With r²SCAN+rVV10, we obtain for the ligand transfer F* + HCl → Cl* + HF, which hands Cl to a top Pb atom (originally bonded to 7 F) on β-PbF2(111) (1.35 nm² cell) (remark: may include a rearrangement of the surface; other bonds change too) a bond distance of the new Cl–Pb bond in the final state of 3.04 Å.